Simulation summary

Task: estimate the AM05 result for BaRhSnGe2 (I4mm).
Answer: volume 22.4 Å³/atom

Task: estimate the SG4 result for BaPdIn (P-6m2).
Answer: calculated band gap 0.00 eV

Task: estimate the DFT-PBEsol result for TiTaWCu (F-43m).
Answer: volume 15.3 Å³/atom

Q: What does DFT-HSE06 give for SnGe4C (I-4m2) (at 1 GPa)?
A: The density of states within about 0.2 eV of the Fermi level is 0.079 states/eV per atom.

Task: estimate the SCAN result for InAlP2 (I-42d).
Answer: volume 22.7 Å³/atom

Task: estimate the DFT-r2SCAN result for GaAlP2 (R3m) (at 3 GPa).
Answer: change in volume -3.083 %

Q: What does DFT-HSE06 give for SrScZn2Ga2 (P-3m1)?
A: The calculated band gap is 0.00 eV.

Task: estimate the vdW-DF2 result for K2NbAsO6 (Fm-3m).
Answer: calculated band gap 1.54 eV